Formula & Space group & Case & Theory & Remark & Result \\
\hline
InSiCN & P3m1 & - & DFT-PBEsol & - & transverse elastic wave velocity in the polycrystal 4.205 km s⁻¹; elastic-constant Debye temperature TD 599.6 K \\
LuTaO4 & P2/c & +0.8% uniaxial strain along [010] & PET-MAD-S 1.6 (machine-learned potential) & without LO-TO splitting & ω_max(Γ) 791 cm-1 \\
tetragonal Cd₄SnS₅ & I4/mmm, #139 & at a pressure of 2 GPa & MS0 & - & electronic density of states near the Fermi level (within about 0.2 eV) 0.086 states/eV per atom \\
trigonal InAuZrCl₆ & P3m1, #156 & - & TM & - & hole conductivity effective mass (directional harmonic mean) 0.963 m_e \\